First-principles data

| Compound | Symmetry | System | Functional | Migration barrier in all three directions [eV] |
|---|---|---|---|---|
| W2B | I4/mcm | W vacancy (V_W) diffusion, path: the easiest that leads in all three directions | r2SCAN on a learned potential's paths | 3.26 |
| BaYCuTe3 | Cmcm | Cu vacancy (V_Cu) diffusion, ion charge: 1, path: the easiest that leads in all three directions | r2SCAN+rVV10 on a learned potential's paths | 1.89 |